Simulation summary

At the mBEEF level, the (010) surface of Zr3S (Cmcm) (5.0 Å film) shows a work function φ of 3.84 eV. According to DFT (PBEsol), Sr2B4SnPbS12 (P-1) has a mean nearest-neighbour (NN) distance of tin for a coordination number of 6 of 2.567 Å. At the hybrid DFT (HSE06) level, lithium substituting for cadmium (site 7 of 7) in Cd7Se5Te2 (R3m) (1-in-21 replacement) shows a calculated ε(lowest unoccupied) − ε(highest occupied) of 0.000 eV. At the hybrid DFT (HSE06) level, ordered SiSe0.5S0.5 (P1) (remark: doubtful: it includes the strain energy of another functional's geometry) shows a formation enthalpy of -0.40 eV/atom. At the SevenNet-0 (machine-learned potential) level, Zn3Al (R-3m) shows a cell volume per atom of 15.4 Å3/atom. According to rev-vdW-DF2, Pb4Sn4SeTe7 (Cm) (remark: doubtful: the cell may not be fully relaxed) has a calculated largest E_g near the Fermi energy of 0.221 eV and a calculated ε(lowest unoccupied) − ε(highest occupied) of 0.221 eV. According to DFT (PBEsol), the (100) surface of PdAu2In (I-4m2) (8.2 Å film) has an average DOS within approximately ±0.2 eV of the Fermi level of 0.404 states/eV per atom. According to DFT (r2SCAN), the neutral boron interstitial in HfCoAl2 intermetallic (P4/mmm) (supercell size: 32 atoms) (remark: doubtful) has a spin polarisation of the electronic states near the Fermi level of -10.89 % and a total magnetization of the cell of 5.815 μ_B. According to hybrid DFT (HSE06), Y2VAsO8 (I-4) has a cell volume per atom of 11.7 Å3/atom. At the DFT (PBEsol) level, VRu4Ge3 (vanadium ruthenium germanide) (I4/mmm) (remark: without LO-TO splitting) shows a highest phonon wavenumber at q = 0 (without LO–TO splitting) of 302 1/cm. According to HSE06+D3(BJ), AuAsS4 (P-1) has a formation enthalpy of -0.04 eV/atom. According to PET-OMat-S (machine-learned potential), a (101)-oriented surface of NiCu2Zn3 intermetallic (P4/mmm) (thickness t = 10.4 Å) has a surface formation energy of 1.38 J/m^2.